r2SCAN run on antifluorite rubidium selenide, at 1 GPa finished: lattice parameter along the a axis = 7.900 Å, calculated density = 3.367 g cm⁻³, mean nearest-neighbour distance = 3.421 Å, minimum first-shell coordination distance d_min of Se = 3.421 Å, distance from Se to its farthest first-shell neighbor = 3.421 Å, ΔV/V = -5.570 % [experimental value: Rb2Se (cubic, Fm-3m) at ambient pressure: a = 8.01 Å, density 3.22 g/cm³ (298 K)]
r2SCAN run on W2Mo (space group Fmmm), +1.5% uniaxial strain along [010] finished: lattice parameter along the a axis = 3.157 Å, cell parameter along the b axis = 4.543 Å, cell length c = 13.38 Å, calculated density = 16.05 g cm⁻³, mean nearest-neighbour distance = 2.731 Å, minimum first-shell coordination distance d_min of W = 2.731 Å
PBE run on Zn₃CdO₄ (space group Amm2, orthorhombic), +3% (001) biaxial strain finished: lattice parameter along the a axis = 3.447 Å, cell parameter along the b axis = 6.950 Å, cell length c = 9.096 Å, calculated density = 5.677 g cm⁻³, mean nearest-neighbour distance = 2.034 Å, minimum first-shell coordination distance d_min of Zn = 1.986 Å
PBEsol run on In₃Ca₂As₃ (space group P4mm, tetragonal), uniaxially strained by +1% along [110] finished: lattice parameter along the a axis = 4.439 Å, cell length c = 9.407 Å, calculated density = 5.817 g cm⁻³, mean nearest-neighbour distance = 2.969 Å, minimum first-shell coordination distance d_min of Ca = 3.008 Å, distance from Ca to its farthest first-shell neighbor = 3.586 Å
PBE+D3(BJ) run on MoPI (space group P-6m2, hexagonal) finished: lattice parameter along the a axis = 3.361 Å, cell length c = 12.20 Å, calculated density = 7.065 g cm⁻³, mean nearest-neighbour distance = 2.611 Å, minimum first-shell coordination distance d_min of Mo = 2.430 Å, distance from Mo to its farthest first-shell neighbor = 2.792 Å
PBE run on In2V2O3S3 (space group C2), -0.8% biaxial strain in the (001) plane finished: lattice parameter along the a axis = 10.74 Å, cell parameter along the b axis = 5.714 Å, cell length c = 6.290 Å, calculated density = 4.676 g cm⁻³, mean nearest-neighbour distance = 2.143 Å, minimum first-shell coordination distance d_min of O = 1.884 Å
PBE+D3(BJ) run on MoReS2Se2 (space group P-6m2), +3.6% biaxial strain in the (0001) plane finished: lattice parameter along the a axis = 3.264 Å, cell length c = 12.15 Å, calculated density = 7.472 g cm⁻³, mean nearest-neighbour distance = 2.475 Å, minimum first-shell coordination distance d_min of Se = 2.523 Å, distance from Se to its farthest first-shell neighbor = 2.523 Å
PBE run on ZrSiC2 (space group P63mc) finished: lattice parameter along the a axis = 3.374 Å, cell length c = 10.93 Å, calculated density = 4.417 g cm⁻³, mean nearest-neighbour distance = 1.962 Å
rVV10 run on ReW₃Se₈ (space group P-6m2, hexagonal), at 4.5 GPa finished: lattice parameter along the a axis = 3.297 Å, cell length c = 25.19 Å, calculated density = 9.588 g cm⁻³, mean nearest-neighbour distance = 2.554 Å
PBE run on Al₂SbAs (space group P-4m2, tetragonal), at 4 GPa finished: lattice parameter along the a axis = 4.147 Å, cell length c = 5.858 Å, calculated density = 4.131 g cm⁻³, mean nearest-neighbour distance = 2.507 Å, average distance from the Al site to its 4 nearest neighbors = 2.540 Å
PBE run on GaAlP₂ (space group P3m1, trigonal), -2% (0001) biaxial strain finished: lattice parameter along the a axis = 3.804 Å, cell length c = 6.443 Å, calculated density = 3.263 g cm⁻³, mean nearest-neighbour distance = 2.350 Å, minimum first-shell coordination distance d_min of Al = 2.348 Å, distance from Al to its farthest first-shell neighbor = 2.386 Å
PBE run on CuKH₃ (space group I4/mcm, tetragonal), +1.5% (001) biaxial strain finished: lattice parameter along the a axis = 5.980 Å, cell length c = 6.995 Å, calculated density = 2.806 g cm⁻³, mean nearest-neighbour distance = 1.852 Å, minimum first-shell coordination distance d_min of H = 1.572 Å, distance from H to its farthest first-shell neighbor = 1.749 Å
r2SCAN run on Zn₂Pb₃SeTe₄ (space group C2/m, monoclinic), uniaxially strained by +1.6% along [100] finished: lattice parameter along the a axis = 17.12 Å, cell parameter along the b axis = 4.432 Å, cell length c = 11.21 Å, calculated density = 6.838 g cm⁻³, mean nearest-neighbour distance = 2.731 Å, minimum first-shell coordination distance d_min of Zn = 2.565 Å
r2SCAN run on Ga₃SbS₄ (space group I4/mmm, tetragonal), -3% (001) biaxial strain finished: lattice parameter along the a axis = 5.267 Å, cell length c = 10.95 Å, calculated density = 5.019 g cm⁻³, mean nearest-neighbour distance = 2.634 Å, minimum first-shell coordination distance d_min of S = 2.633 Å, distance from S to its farthest first-shell neighbor = 2.786 Å
r2SCAN run on LaYCl₆ (space group P-6, hexagonal) finished: lattice parameter along the a axis = 7.462 Å, cell length c = 4.204 Å, calculated density = 3.608 g cm⁻³, mean nearest-neighbour distance = 2.870 Å, minimum first-shell coordination distance d_min of Cl = 2.834 Å, distance from Cl to its farthest first-shell neighbor = 3.452 Å
PBE+D3(BJ) run on Ga₂B₃N₄As (space group R3m, rhombohedral), -1.2% (0001) biaxial strain finished: lattice parameter along the a axis = 2.686 Å, cell length c = 44.35 Å, calculated density = 5.442 g cm⁻³, mean nearest-neighbour distance = 1.717 Å, minimum first-shell coordination distance d_min of Ga = 1.831 Å, distance from Ga to its farthest first-shell neighbor = 2.016 Å